First-principles data

SrMgGa2 [Fm-3m, cubic] by MACE-MPA-0 (machine-learned potential) → lowest zone-center optical phonon frequency (negative if imaginary) 74.17 cm-1
Ag2CuGaF6 [C2/m, monoclinic] by GGA-PBEsol → lowest zone-center optical phonon frequency (negative if imaginary) 38.18 cm-1
Ti2CSb [R-3m, rhombohedral] by HSE → calculated band gap 0.0 eV
KCaCoH6 [F-43m, cubic] by DFT-LDA → arithmetic mean of the Voigt and Reuss shear moduli 23.31 GPa, Hill Young's modulus EH 59.76 GPa, elastic stiffness coefficient c11 82.67 GPa, elastic stiffness coefficient c12 27.15 GPa, elastic stiffness coefficient c44 20.74 GPa
NbWRu6Si4 [I4/mmm, tetragonal], pressure: 4 GPa by HISS → average volume per atom 13 Å3/atom
ordered Na1.5Li0.5Se [P-4m2, tetragonal] by GGA-PBEsol → electron effective mass m* 0.24 mₑ
CaLaSbTe [R3m, rhombohedral] by DFT-LDA (remark: without LO-TO splitting) → ω_max(Γ) 194 cm-1
Sr5MgO6 [C2/m] by r²SCAN → lowest zone-center optical phonon frequency (negative if imaginary) -89.44 cm-1, ⟨ε∞⟩ 3.532, n∞ (orientational average) 1.879